According to DD-PBE0 on HSE06 geometries, a vacancy of As next to a vacancy of Ga in zinc-blende GaAs (space group F-43m) (charge -1, spin 1/2, about Cs symmetry, nucleus: As with 4 Ga at 2.45 to 2.46 Å, 6.21 Å from the atom with the most spin, mean of 2 alike) (remark: this charge is never the stable one) has a quadrupole coupling eQVzz/h of ⁷⁵As of 7.33 MHz and a net spin on the atom (in its Voronoi cell) of 0.014 electrons.